Calculated properties

With r²SCAN+D3(BJ), we obtain for SnZr2S3Se3 (P3m1) a hole eff. mass (directional harmonic avg.) of 0.291 m_e.
With PBEsol, we obtain for InAu2LaO4 (P-3m1) (remark: doubtful: the gap is so narrow that the bands may be inverted) a hole eff. mass (directional harmonic avg.) of 0.686 m_e.
With TASK, we obtain for GaSc5N6 (P2/m) a hole eff. mass (directional harmonic avg.) of 0.403 m_e.
Calculations on CsAu3Te2 (P-3m1) with MS2 yield a hole eff. mass (directional harmonic avg.) of 0.922 m_e.